Simulation summary

r2SCAN meta-GGA predicts that an O atom (bonded to 3 In and 1 Ga at 1.87 to 2.43 Å) in melt-quenched amorphous InGaZnO<sub>4</sub> (quench rate 3 K/ps) (defect-free, quenched sample 2) (remark: such values missed their lab check; a learned potential made the glass) has a quadrupole coupling C_Q of ¹⁷O of -2.65 MHz and a field-gradient asymmetry η of 0.82.
B3LYP-D4/C-PCM predicts that the second transition state in the aqueous cleavage of the Ge-F bond of [GeF4-F]⁻ by OH⁻ (3 further explicit waters, etchant at 1 mol/L, associative path; at this point: Ge-F breaks) (remark: continuum solvation is poor at so high a charge) has a Ge-F distance (bond to the leaving group) of 2.882 Å and a magnitude of the imaginary frequency of 95 cm-1.
ωB97M(2)//PBE0-D3(BJ) gives the gas-phase reaction Mo(OtBu)6 + NH3 → Mo(NH2)(OtBu)5 + tBuOH (remark: not checked against measurements) a reaction enthalpy at 298 K of 41.7 kJ/mol.
r²SCAN on r²SCAN+rVV10 geometries predicts that a substrate-free Hf<sub>0.5</sub>Zr<sub>0.5</sub>O<sub>2</sub> film with a thickness of 6 cation layers, cut parallel to the (001) plane of the polar Pca21 crystal (polar axis c, Hf and Zr in alternate planes, 1×2 cell, with 2 × (OH⁻ added on the positive face and H⁺ added on the negative face), doped with 2 La for Hf and 1 O vacancy per 53 Å² cell, dopants in the middle layers) (remark: not checked against measurements; the doped film is only metastable; sensitive to the arrangement of H; its sign can depend on which middle layer the dopants took) has a change on doping in the vacuum-level step (polarization's positive face minus polarization's negative face) of -0.09 eV.
scalar-relativistic MP2 gives the Xe + Re system (two neutral atoms in free space) (lowest electronic state found, relative to the separate atoms) (remark: not checked against measurements; lacks spin-orbit coupling, which matters here) an interaction energy (2 Å apart) of 7.053 eV, an interaction energy (2.2 Å apart) of 3.607 eV, an interaction energy (2.4 Å apart) of 1.981 eV, an interaction energy (2.6 Å apart) of 1.185 eV, an interaction energy (2.8 Å apart) of 0.724 eV and an interaction energy (3 Å apart) of 0.431 eV.
r²SCAN+rVV10 predicts that a substrate-free Hf<sub>0.5</sub>Zr<sub>0.5</sub>O<sub>2</sub> film with a thickness of 6 cation layers, cut parallel to the (100) plane of the polar Pca21 crystal (polar axis c, Hf and Zr in alternate planes, with 2 HF taken up on each face per 26 Å² cell) (remark: not checked against measurements) has a mean bond length of F bound to 1 cation (at the polarization's positive face) of 1.98 Å, a mean Bader charge of F bound to 1 cation (at the polarization's positive face) of -0.74 e, a mean bond length of F bound to 2 cations (at the polarization's positive face) of 2.12 Å, a mean Bader charge of F bound to 2 cations (at the polarization's positive face) of -0.78 e, a mean bond length of O bound to 3 cations (at the polarization's positive face) of 2.13 Å and a mean Bader charge of O bound to 3 cations (at the polarization's positive face) of -1.34 e.
r²SCAN+rVV10 gives adsorbed SiH<sub>4</sub> on clean GaN(10-10) (coverage 1.01 per nm², intact) (remark: not checked against measurements; at best metastable, as a reacted form is lower in r2SCAN+rVV10) an adsorption energy (negative if bound) of -0.50 eV.
HSE06 hybrid DFT predicts that AlN (wurtzite), Zn content 8.33% and Ti content 8.33% of cation sites (stress-free, one quasi-random Al40Zn4Ti4N48 cell) (remark: this method missed its lab check) has a calculated band gap (counting any defect levels) of 3.1 eV.